DFT results

GaBeAgTe3 (Cc) was studied in r2SCAN+rVV10, where its E_f equals -0.33 eV/atom.

Within HSEsol, Sn6BeHg5Cu12Se18S6 (P1) is found to have an E_f of -0.42 eV/atom.

SrTh2SiBi2 (P-3m1) was studied in r2SCAN+rVV10, where its E_f equals -0.86 eV/atom.

Os4TaHfSc2 (R-3m) was studied in DFT-r2SCAN, where its E_f equals -0.63 eV/atom.

Within DFT-r2SCAN, GaBiY2O7 (Imma) is found to have an E_f of -2.56 eV/atom.

AlRh4ScLa2 (I4/mmm) was studied in DFT-r2SCAN, where its E_f equals -0.76 eV/atom.

Cu3Pt2Na (P6/mmm) was studied in DFT-r2SCAN, where its E_f equals -0.11 eV/atom.

Within r2SCAN+U, wurtzite cobaltous oxide is found to have an E_f of -1.23 eV/atom. Experiment gives CoO (cubic, Fm-3m) a formation enthalpy of -237.9 kJ/mol, or -1.233 eV/atom (298.15 K).